Calculated properties

crystal	space group	system	method	remark	result
Ru	P63/mmc	diffusion of interstitial phosphorus	DFT-r2SCAN	not checked against measurements; the small cell strains the interstitial, raising its energy; the small cell strains the saddle, raising its energy	[001] migration barrier ΔE_mig without zero-point vibrational energy (ZPVE) 0.93 eV; Em along [001] (with ZPE) 0.92 eV
Ti2N	P42/mnm	diffusion of interstitial hydrogen	RPBE on rescaled r2SCAN geometries	not checked against measurements	[001] migration barrier ΔE_mig without zero-point vibrational energy (ZPVE) 0.08 eV; ZPE-corrected migration barrier in the [001] direction (ZPE from r2SCAN) 0.02 eV
Os	P63/mmc	diffusion of interstitial hydrogen	r2SCAN+rVV10 on rescaled r2SCAN geometries	the same calculation in r2SCAN missed its lab check on activation energies	[001] migration barrier ΔE_mig without zero-point vibrational energy (ZPVE) 0.44 eV; ZPE-corrected migration barrier in the [001] direction (ZPE from r2SCAN) 0.51 eV
CuAl2	I4/mcm	diffusion of interstitial helium	RPBE on rescaled r2SCAN geometries	not checked against measurements	[001] migration barrier ΔE_mig without zero-point vibrational energy (ZPVE) 0.53 eV; ZPE-corrected migration barrier in the [001] direction (ZPE from r2SCAN) 0.52 eV
Re	P63/mmc	diffusion of interstitial hydrogen	PBEsol on rescaled r2SCAN geometries	the same calculation in r2SCAN missed its lab check on activation energies	[001] migration barrier ΔE_mig without zero-point vibrational energy (ZPVE) 0.53 eV; ZPE-corrected migration barrier in the [001] direction (ZPE from r2SCAN) 0.61 eV
IrO2	P42/mnm	diffusion of interstitial hydrogen	r2SCAN+rVV10 on rescaled r2SCAN geometries	not checked against measurements	[001] migration barrier ΔE_mig without zero-point vibrational energy (ZPVE) 0.93 eV; ZPE-corrected migration barrier in the [001] direction (ZPE from r2SCAN) 0.78 eV
TaN	P-6m2	diffusion of interstitial oxygen	RPBE on rescaled r2SCAN geometries	not checked against measurements; a lower path may have been missed	[001] migration barrier ΔE_mig without zero-point vibrational energy (ZPVE) 3.73 eV; ZPE-corrected migration barrier in the [001] direction (ZPE from r2SCAN) 3.68 eV
WSi2	I4/mmm	diffusion of interstitial boron	r2SCAN+rVV10 on rescaled r2SCAN geometries	not checked against measurements	[001] migration barrier ΔE_mig without zero-point vibrational energy (ZPVE) 2.08 eV; ZPE-corrected migration barrier in the [001] direction (ZPE from r2SCAN) 2.05 eV
Ti5Si3	P63/mcm	diffusion of interstitial oxygen	RPBE on rescaled r2SCAN geometries	not checked against measurements	[001] migration barrier ΔE_mig without zero-point vibrational energy (ZPVE) 2.23 eV; ZPE-corrected migration barrier in the [001] direction (ZPE from r2SCAN) 2.23 eV
TiSi2	Cmcm	O migration by the interstitial mechanism	PBEsol on rescaled r2SCAN geometries	not checked against measurements; reaching this path from the most stable site may cost more	[001] migration barrier ΔE_mig without zero-point vibrational energy (ZPVE) 0.67 eV; ZPE-corrected migration barrier in the [001] direction (ZPE from r2SCAN) 0.64 eV